## AlF-covered Rh(100), 1.16 nm² cell
rev-vdW-DF2 results
Φ(θ = 12.0 nm⁻²): 5.80 eV
adsorbate Bader charge, averaged over the adlayer, at 12.0 adsorbates/nm²: 1.24 e
Φ(θ = 13.8 nm⁻²): 5.50 eV
adsorbate Bader charge, averaged over the adlayer, at 13.8 adsorbates/nm²: 1.24 e

## TiO2 (I41/amd), cleavage on the (001) plane, anatase structure, cut between atomic planes 1.58 Å apart, with O outermost on both sides
DFT-r2SCAN results
rigid decohesion energy at an opening of 0.15 Å: 0.163 J/m²
rigid decohesion energy at an opening of 0.3 Å: 0.500 J/m²
rigid decohesion energy at an opening of 0.36 Å: 0.651 J/m²
rigid decohesion energy at an opening of 0.45 Å: 0.875 J/m²
rigid decohesion energy at an opening of 0.6 Å: 1.222 J/m²
rigid decohesion energy at an opening of 0.8 Å: 1.610 J/m²